Simulation summary

Within r²SCAN+rVV10, the band of the Si-Cl stretch of Cl bonded to Si (mixed with the skeletal bend at SiH bonded to Cl and two O; one mode per cell) at the reacting site after the step O-SiHCl2* + H2O → O-SiHCl(OH)* + HCl (earlier: SiHCl3 binds at O-H and loses Cl as HCl) on a-SiO2 (4.1 OH/nm²) (1.5 nm² cell) (remark: such values missed their lab check in r2SCAN+rVV10; one small patch, and a learned potential made the glass; the product may have lower forms; less sure, as it couples to atoms that were held) is found to have an ω_harm of 520 1/cm and a harmonic wavenumber after deuteration (H → D) of 504 1/cm. The F-B pair (F(i)–B(Si)) in silicon-I (charge 0, C1 but nearly Cs symmetry, local vibrational mode: the 4th highest of 4, shared by the defect's B and F) was studied in r²SCAN, where its harmonic vibrational wavenumber equals 588 1/cm, its ω_harm (defect B: ¹¹B → ¹⁰B) equals 591 1/cm and its harmonic frequency with one ²⁸Si atom 1.74 Å from the defect's F replaced by ³⁰Si equals 586 1/cm.